Relaxed structures from a DFT study of SiH3SiH2 adsorbed on Si-terminated NiSi2(111) precovered with 9.5 Cl per nm²

They can include metastable forms and reference structures, such as a clean host or a free molecule. Learned potentials proposed many of the starting structures, and made any amorphous part.

A slab (Cl11H5Ni36Si74), relaxed in rev-vdW-DF2 with the first 54 atoms held:
126
Lattice="11.5344 0 0 -5.7672 9.9891 0 0 0 30" pbc="T T F"
Si 0 2.22 6
Si 3.845 2.22 6
Si 7.69 2.22 6
Si -1.922 5.55 6
Si 1.922 5.55 6
Si 5.767 5.55 6
Si -3.845 8.879 6
Si 0 8.879 6
Si 3.845 8.879 6
Ni 1.922 1.11 6.785
Ni 5.767 1.11 6.785
Ni 9.612 1.11 6.785
Ni 0 4.44 6.785
Ni 3.845 4.44 6.785
Ni 7.69 4.44 6.785
Ni -1.922 7.769 6.785
Ni 1.922 7.769 6.785
Ni 5.767 7.769 6.785
Si 0 0 7.57
Si 3.845 0 7.57
Si 7.69 0 7.57
Si -1.922 3.33 7.57
Si 1.922 3.33 7.57
Si 5.767 3.33 7.57
Si -3.845 6.659 7.57
Si 0 6.659 7.57
Si 3.845 6.659 7.57
Si 1.922 1.11 9.139
Si 5.767 1.11 9.139
Si 9.612 1.11 9.139
Si 0 4.44 9.139
Si 3.845 4.44 9.139
Si 7.69 4.44 9.139
Si -1.922 7.769 9.139
Si 1.922 7.769 9.139
Si 5.767 7.769 9.139
Ni 0 0 9.924
Ni 3.845 0 9.924
Ni 7.69 0 9.924
Ni -1.922 3.33 9.924
Ni 1.922 3.33 9.924
Ni 5.767 3.33 9.924
Ni -3.845 6.659 9.924
Ni 0 6.659 9.924
Ni 3.845 6.659 9.924
Si 0 2.22 10.709
Si 3.845 2.22 10.709
Si 7.69 2.22 10.709
Si -1.922 5.55 10.709
Si 1.922 5.55 10.709
Si 5.767 5.55 10.709
Si -3.845 8.879 10.709
Si 0 8.879 10.709
Si 3.845 8.879 10.709
Si 3.869 0.003 12.284
Si 7.719 0 12.302
Si 1.939 3.308 12.287
Si 5.789 3.35 12.27
Si 9.629 3.282 12.268
Si -3.787 6.642 12.266
Si 0.017 6.631 12.299
Si 3.885 6.65 12.305
Si -5.727 9.969 12.286
Ni 0.022 2.179 13.049
Ni 3.869 2.231 13.029
Ni 7.678 2.225 13.038
Ni -1.889 5.473 13.027
Ni 5.84 5.572 13.03
Ni -3.793 8.863 13.041
Ni 1.952 5.509 13.061
Ni 0.002 8.877 13.06
Ni 3.898 8.888 13.08
Si 1.951 7.757 13.723
Si 1.961 1.097 13.827
Si 5.773 1.11 13.882
Si 9.599 1.145 13.896
Si 0.036 4.388 13.891
Si 3.937 4.451 13.863
Si -1.908 7.684 13.858
Si 5.822 7.777 13.895
Si 7.718 4.428 13.978
Si 3.933 2.257 15.425
Si 7.596 2.259 15.435
Si -1.844 5.365 15.414
Si 5.934 5.648 15.422
Si -3.793 8.816 15.443
Si 0.026 2.189 15.463
Si 2.045 5.525 15.488
Si -0.019 8.812 15.485
Si 3.887 8.967 15.52
Ni 1.967 7.772 15.934
Ni 2.006 1.089 16.064
Ni 4.04 4.499 16.122
Ni -1.905 7.576 16.113
Ni 5.737 0.996 16.158
Ni 9.544 1.205 16.172
Ni 0.199 4.402 16.17
Ni 5.751 7.883 16.178
Ni 7.729 4.438 16.381
Si 2.196 3.297 16.933
Si 0.114 6.678 16.878
Si 3.818 6.693 16.878
Si -1.978 9.784 16.903
Si 1.952 9.909 16.887
Si 0.005 0.183 17.012
Si 9.041 2.962 17.607
Si 5.771 4.047 17.605
Si -3.167 6.322 17.611
Cl 5.582 1.979 18.215
Cl -0.627 3.885 18.225
Cl 6.628 7.508 18.241
Cl 0.366 6.778 18.925
Cl 3.553 6.851 18.92
Cl 1.814 9.629 18.93
Cl 2.362 3.192 19.015
Cl -1.997 9.566 18.978
Si -0.12 0.308 19.422
Cl 8.447 2.652 19.582
Cl 5.731 4.676 19.593
Cl -2.635 6.031 19.608
H -0.499 1.724 19.666
H 4.445 9.447 19.668
H -3.834 8.418 21.13
Si -4.402 9.794 21.17
H 2.439 0.824 21.329
H -5.327 9.899 22.345

A slab (Cl11H5Ni36Si74), relaxed in rev-vdW-DF2 with the first 54 atoms held:
126
Lattice="11.5344 0 0 -5.7672 9.9891 0 0 0 30" pbc="T T F"
Si 0 2.22 6
Si 3.845 2.22 6
Si 7.69 2.22 6
Si -1.922 5.55 6
Si 1.922 5.55 6
Si 5.767 5.55 6
Si -3.845 8.879 6
Si 0 8.879 6
Si 3.845 8.879 6
Ni 1.922 1.11 6.785
Ni 5.767 1.11 6.785
Ni 9.612 1.11 6.785
Ni 0 4.44 6.785
Ni 3.845 4.44 6.785
Ni 7.69 4.44 6.785
Ni -1.922 7.769 6.785
Ni 1.922 7.769 6.785
Ni 5.767 7.769 6.785
Si 0 0 7.57
Si 3.845 0 7.57
Si 7.69 0 7.57
Si -1.922 3.33 7.57
Si 1.922 3.33 7.57
Si 5.767 3.33 7.57
Si -3.845 6.659 7.57
Si 0 6.659 7.57
Si 3.845 6.659 7.57
Si 1.922 1.11 9.139
Si 5.767 1.11 9.139
Si 9.612 1.11 9.139
Si 0 4.44 9.139
Si 3.845 4.44 9.139
Si 7.69 4.44 9.139
Si -1.922 7.769 9.139
Si 1.922 7.769 9.139
Si 5.767 7.769 9.139
Ni 0 0 9.924
Ni 3.845 0 9.924
Ni 7.69 0 9.924
Ni -1.922 3.33 9.924
Ni 1.922 3.33 9.924
Ni 5.767 3.33 9.924
Ni -3.845 6.659 9.924
Ni 0 6.659 9.924
Ni 3.845 6.659 9.924
Si 0 2.22 10.709
Si 3.845 2.22 10.709
Si 7.69 2.22 10.709
Si -1.922 5.55 10.709
Si 1.922 5.55 10.709
Si 5.767 5.55 10.709
Si -3.845 8.879 10.709
Si 0 8.879 10.709
Si 3.845 8.879 10.709
Si -1.899 3.323 12.302
Si 1.969 3.303 12.289
Si 5.794 3.331 12.284
Si 0.01 6.62 12.268
Si 3.859 6.634 12.285
Si -3.834 6.678 12.268
Si -5.727 9.969 12.303
Si -1.86 9.974 12.27
Si 1.939 9.96 12.301
Ni 1.939 5.508 13.029
Ni -1.946 5.557 13.02
Ni 5.783 5.556 13.041
Ni 0.034 8.812 13.043
Ni -3.768 8.899 13.029
Ni 0.056 2.215 13.065
Ni 3.912 2.201 13.053
Ni 7.687 2.211 13.069
Ni 3.873 8.833 13.062
Si 9.638 1.093 13.726
Si 3.872 4.422 13.838
Si 5.785 1.023 13.903
Si 1.988 1.115 13.899
Si 7.689 4.433 13.877
Si -0.025 4.464 13.857
Si 1.957 7.713 13.888
Si 5.861 7.778 13.869
Si -1.893 7.753 13.977
Si 1.915 5.515 15.43
Si -2.036 5.58 15.404
Si 5.832 5.553 15.441
Si 0.079 8.693 15.437
Si -3.68 8.965 15.418
Si 7.655 2.142 15.508
Si 3.937 2.151 15.47
Si 0.021 2.26 15.493
Si 3.958 8.826 15.494
Ni 9.645 1.078 15.937
Ni 7.652 4.31 16.15
Ni 3.882 4.408 16.08
Ni -0.105 4.501 16.113
Ni 5.958 7.819 16.129
Ni 5.803 0.911 16.181
Ni 1.919 1.216 16.179
Ni 2.105 7.702 16.168
Ni -1.881 7.742 16.378
Si 11.509 0.028 16.894
Si 9.636 3.223 16.87
Si 1.849 3.5 16.942
Si 4.106 6.616 16.928
Si 2.052 9.964 16.902
Si 5.698 3.154 17.026
Si -0.582 6.225 17.598
Si -3.836 7.387 17.599
Si -1.248 9.605 17.619
Cl 2.814 0.813 18.237
Cl 7.541 5.296 18.188
Cl 1.302 7.083 18.219
Cl 11.327 0.259 18.939
Cl 9.485 2.901 18.911
Cl 2.398 9.914 18.943
Cl 1.692 3.679 19.017
Cl 4.291 6.553 19.008
Si 5.631 2.961 19.445
H 6.36 1.68 19.646
Cl -1.124 5.868 19.58
Cl -3.872 7.977 19.599
Cl -0.706 9.237 19.599
H 4.185 2.729 19.716
Si 6.464 4.343 21.16
H 7.954 4.362 21.154
H 5.938 5.734 21.174
H 5.995 3.631 22.391

A slab (Cl11H5Ni36Si74), relaxed in rev-vdW-DF2 with the first 54 atoms held:
126
Lattice="11.5344 0 0 -5.7672 9.9891 0 0 0 30" pbc="T T F"
Si 0 2.22 6
Si 3.845 2.22 6
Si 7.69 2.22 6
Si -1.922 5.55 6
Si 1.922 5.55 6
Si 5.767 5.55 6
Si -3.845 8.879 6
Si 0 8.879 6
Si 3.845 8.879 6
Ni 1.922 1.11 6.785
Ni 5.767 1.11 6.785
Ni 9.612 1.11 6.785
Ni 0 4.44 6.785
Ni 3.845 4.44 6.785
Ni 7.69 4.44 6.785
Ni -1.922 7.769 6.785
Ni 1.922 7.769 6.785
Ni 5.767 7.769 6.785
Si 0 0 7.57
Si 3.845 0 7.57
Si 7.69 0 7.57
Si -1.922 3.33 7.57
Si 1.922 3.33 7.57
Si 5.767 3.33 7.57
Si -3.845 6.659 7.57
Si 0 6.659 7.57
Si 3.845 6.659 7.57
Si 1.922 1.11 9.139
Si 5.767 1.11 9.139
Si 9.612 1.11 9.139
Si 0 4.44 9.139
Si 3.845 4.44 9.139
Si 7.69 4.44 9.139
Si -1.922 7.769 9.139
Si 1.922 7.769 9.139
Si 5.767 7.769 9.139
Ni 0 0 9.924
Ni 3.845 0 9.924
Ni 7.69 0 9.924
Ni -1.922 3.33 9.924
Ni 1.922 3.33 9.924
Ni 5.767 3.33 9.924
Ni -3.845 6.659 9.924
Ni 0 6.659 9.924
Ni 3.845 6.659 9.924
Si 0 2.22 10.709
Si 3.845 2.22 10.709
Si 7.69 2.22 10.709
Si -1.922 5.55 10.709
Si 1.922 5.55 10.709
Si 5.767 5.55 10.709
Si -3.845 8.879 10.709
Si 0 8.879 10.709
Si 3.845 8.879 10.709
Si 0.022 0.003 12.284
Si -1.908 3.304 12.287
Si 5.78 3.283 12.269
Si 1.94 3.351 12.271
Si -3.828 6.631 12.3
Si 0.041 6.648 12.304
Si 3.903 6.645 12.266
Si -1.897 9.986 12.302
Si 1.962 9.964 12.286
Ni 0.021 2.229 13.034
Ni 3.827 2.223 13.035
Ni 7.708 2.173 13.042
Ni 5.799 5.476 13.029
Ni 1.998 5.577 13.034
Ni 3.898 8.864 13.041
Ni -1.891 5.506 13.059
Ni -3.846 8.875 13.061
Ni 0.051 8.884 13.075
Si -1.896 7.756 13.724
Si 9.646 1.094 13.844
Si 1.921 1.105 13.889
Si 5.747 1.139 13.887
Si 7.725 4.385 13.88
Si 0.096 4.451 13.865
Si 5.778 7.688 13.87
Si 1.978 7.786 13.909
Si 3.873 4.426 13.977
Si 7.699 2.182 15.447
Si 0.08 2.252 15.432
Si 3.734 2.254 15.426
Si 5.847 5.369 15.414
Si 2.096 5.66 15.426
Si -1.793 5.519 15.486
Si -3.867 8.808 15.49
Si 3.897 8.829 15.451
Si 0.038 8.965 15.519
Ni -1.878 7.762 15.934
Ni 9.675 1.097 16.087
Ni 0.209 4.504 16.124
Ni 5.788 7.582 16.128
Ni 1.877 0.985 16.169
Ni 5.676 1.198 16.16
Ni 7.889 4.395 16.152
Ni 1.905 7.911 16.195
Ni 3.889 4.43 16.38
Si -1.642 3.307 16.925
Si -3.727 6.667 16.88
Si -0.025 6.698 16.886
Si -1.904 9.896 16.886
Si 5.692 9.781 16.951
Si 7.647 0.252 17.084
Si 5.194 2.945 17.589
Si 1.935 4.041 17.611
Si 4.533 6.306 17.609
Cl 1.756 1.969 18.222
Cl 7.083 3.825 18.192
Cl 2.788 7.451 18.223
Cl -3.464 6.728 18.928
Cl -0.268 6.851 18.931
Cl -2.039 9.595 18.926
Cl -1.443 3.267 19.008
Cl 5.634 9.599 19.03
Si 7.614 0.306 19.53
Cl 4.666 2.577 19.579
Cl 1.914 4.649 19.608
Cl 5.07 5.999 19.602
H 0.597 9.52 19.784
H 2.983 9.436 19.965
H 7.406 3.412 20.86
Si 7.766 2.006 21.167
H 9.164 1.947 21.687
H 6.845 1.488 22.227

A slab (Cl11Ni36Si72), relaxed in rev-vdW-DF2 with the first 54 atoms held:
119
Lattice="11.5344 0 0 -5.7672 9.9891 0 0 0 30" pbc="T T F"
Si 0 2.22 6
Si 3.845 2.22 6
Si 7.69 2.22 6
Si -1.922 5.55 6
Si 1.922 5.55 6
Si 5.767 5.55 6
Si -3.845 8.879 6
Si 0 8.879 6
Si 3.845 8.879 6
Ni 1.922 1.11 6.785
Ni 5.767 1.11 6.785
Ni 9.612 1.11 6.785
Ni 0 4.44 6.785
Ni 3.845 4.44 6.785
Ni 7.69 4.44 6.785
Ni -1.922 7.769 6.785
Ni 1.922 7.769 6.785
Ni 5.767 7.769 6.785
Si 0 0 7.57
Si 3.845 0 7.57
Si 7.69 0 7.57
Si -1.922 3.33 7.57
Si 1.922 3.33 7.57
Si 5.767 3.33 7.57
Si -3.845 6.659 7.57
Si 0 6.659 7.57
Si 3.845 6.659 7.57
Si 1.922 1.11 9.139
Si 5.767 1.11 9.139
Si 9.612 1.11 9.139
Si 0 4.44 9.139
Si 3.845 4.44 9.139
Si 7.69 4.44 9.139
Si -1.922 7.769 9.139
Si 1.922 7.769 9.139
Si 5.767 7.769 9.139
Ni 0 0 9.924
Ni 3.845 0 9.924
Ni 7.69 0 9.924
Ni -1.922 3.33 9.924
Ni 1.922 3.33 9.924
Ni 5.767 3.33 9.924
Ni -3.845 6.659 9.924
Ni 0 6.659 9.924
Ni 3.845 6.659 9.924
Si 0 2.22 10.709
Si 3.845 2.22 10.709
Si 7.69 2.22 10.709
Si -1.922 5.55 10.709
Si 1.922 5.55 10.709
Si 5.767 5.55 10.709
Si -3.845 8.879 10.709
Si 0 8.879 10.709
Si 3.845 8.879 10.709
Si 1.938 3.306 12.281
Si 5.778 3.338 12.273
Si 9.618 3.292 12.264
Si -3.788 6.643 12.268
Si 0.021 6.628 12.301
Si 3.885 6.644 12.304
Si -5.732 9.974 12.275
Si -1.9 9.985 12.279
Si 1.943 9.985 12.299
Ni 0.013 2.19 13.031
Ni 3.856 2.214 13.045
Ni 7.67 2.222 13.049
Ni -1.886 5.482 13.042
Ni 5.839 5.562 13.031
Ni -3.799 8.867 13.039
Ni 1.955 5.505 13.069
Ni 0.001 8.868 13.067
Ni 3.894 8.887 13.067
Si 1.952 7.754 13.725
Si 1.942 1.095 13.863
Si 5.763 1.1 13.9
Si 9.597 1.146 13.891
Si 0.035 4.389 13.905
Si 3.937 4.437 13.872
Si -1.917 7.692 13.876
Si 5.819 7.769 13.884
Si 7.723 4.427 13.99
Si -0.003 2.212 15.409
Si 3.917 2.227 15.445
Si 7.583 2.252 15.45
Si -1.841 5.37 15.445
Si 5.931 5.627 15.429
Si -3.812 8.819 15.424
Si 2.051 5.499 15.502
Si -0.027 8.796 15.497
Si 3.868 8.939 15.48
Ni 1.959 7.745 15.936
Ni 1.964 1.085 16.121
Ni 4.044 4.47 16.13
Ni -1.922 7.592 16.135
Ni 5.725 0.968 16.186
Ni 9.535 1.189 16.183
Ni 0.202 4.396 16.192
Ni 5.738 7.857 16.162
Ni 7.735 4.438 16.401
Si -0.029 0.185 16.916
Si 0.102 6.664 16.89
Si 3.825 6.673 16.881
Si 1.956 9.884 16.885
Si 2.201 3.29 16.971
Si -2.01 9.777 16.954
Si 9.064 2.958 17.622
Si 5.78 4.03 17.617
Si -3.211 6.356 17.63
Cl 5.625 1.958 18.24
Cl -0.576 3.799 18.256
Cl 6.626 7.608 18.271
Cl 0.353 6.792 18.934
Cl 3.574 6.842 18.922
Cl 1.924 9.613 18.932
Cl 2.414 3.241 19.046
Cl -2.136 9.658 19.032
Cl 8.53 2.595 19.604
Cl 5.765 4.676 19.596
Cl -2.639 6.027 19.605
